Simulation summary

Al5PAs3Sb in R3m by PBE+D3 → electron band mass 0.33 m_e
rock-salt PSc by DFT (PBE) → density ρ 3.358 g/cm³, mean nearest-neighbor separation 2.658 Å, cell parameter a 5.315 Å, average P-site bond length (6 nearest neighbors) 2.658 Å [lab value: density 3.28 g/cm³ (X-ray), a = 5.309 Å (NaCl type, 298 K)]
DyNiP in P63/mmc by DFT (PBE) → enthalpy of formation -1.24 eV per atom
CNNbTa in Pmm2, +3% strain applied along the [010] axis by r2SCAN meta-GGA → first-shell Nb bond distance (max.) 2.275 Å, mean transverse strain ε_trans -0.650 %
GeO8Sn7 in Cm by r2SCAN meta-GGA (remark: doubtful: it includes the strain energy of another functional's geometry) → enthalpy of formation -1.21 eV per atom
YFe3 in R-3m, -0.8% biaxial strain in the (0001) plane by MACE-MPA-0 (machine-learned potential) → strain energy E_s 1.060 meV per atom, mean biaxial stress (tension positive) -1.364 GPa
MgO5Zn4 in Cm by rigid-ion Morse (force field) → lowest zone-center optical phonon frequency (negative if imaginary) 115.1 cm^-1
HfN in P63/mmc by r2SCAN meta-GGA (remark: doubtful) → mean Fermi speed 7.008 10⁵ m/s
SnTi6Zn in P-6m2 by PBEsol+SOC → computed bandgap energy 0.00 eV
Ge2MgN4Sn in Cm by DFT (PBE) → computed bandgap energy 0.90 eV
B2 RuZr by vdW-DF-cx (remark: without LO-TO splitting) → maximum zone-center phonon frequency (no LO-TO splitting) 193 cm^-1
NW in P63mc, (0001)-plane biaxial strain: +1.5% by DFT (PBEsol) → computed bandgap energy 0.00 eV
AlBa4FeNb2O12 in Amm2 by DFT (PBE) → cell parameter a 8.231 Å, b-axis length 8.082 Å, lattice constant c 8.160 Å, density ρ 6.179 g/cm³, mean nearest-neighbor separation 2.123 Å, d_min(Ba–first shell) 2.752 Å
AlB2N2P in Cm, -1% strain applied along the [001] axis by PET-MAD-S 1.6+D3(BJ) (machine-learned potential) (remark: without LO-TO splitting) → maximum zone-center phonon frequency (no LO-TO splitting) 1403 cm^-1
Ba3Nb2O9Sr in P63/mmc by DFT (PBEsol) → harmonic mean of the directional hole effective masses 2.342 m_e
CeO6Th2 in Immm, -0.8% strain applied along the [001] axis by DFT (PBEsol) → volume 13.9 Å³/atom